Computed values

Formula & Space group & Theory & Shortest Pd–Bi bond length [angstrom] & Shortest Ca–Pd bond length [angstrom] \\
\hline
CaPd5Bi2 & I4/mmm, tetragonal & r2SCAN meta-GGA & 2.76 & 2.93 \\